{"formula": "rhombohedral elemental bismuth(0001) surface", "sg": "R-3m", "case": "7.8 Å thick", "xc": "WC", "remark": "doubtful: it includes the strain energy of another functional's geometry", "surface energy [J/m²]": 0.28, "observed": "Bi (phase not stated): mean surface energy = 0.521 J/m² (512 K, in vacuum or argon)"}
{"formula": "InAlSb2", "sg": "P-4m2", "case": "neutral In-on-Al antisite, 32-atom cell, from the pure elements", "xc": "LDA", "formation energy [eV]": 0.11}
{"formula": "WC-type molybdenum monophosphide(11-20) surface", "case": "8.1 Å thick", "xc": "PBE", "work function [eV]": 4.54}
{"formula": "TaWMoS6", "sg": "Cm", "case": "sheet, 1 layer", "xc": "rVV10", "density of states within about 0.2 eV of the Fermi level [states/eV per atom]": 0.331}